Simulation summary

Within HSE, Bi substituting for Mo (next to 6 Se) in a sheet of NbMo2Se4Te2 (1 in 6) (remark: doubtful: it includes the strain energy of another functional's geometry) is found to have a substitution energy of 3.44 eV. Within LDA, BaPdSiGe₂ (100) in I4mm (thickness t = 4.5 Å) is found to have a work function of 3.82 eV.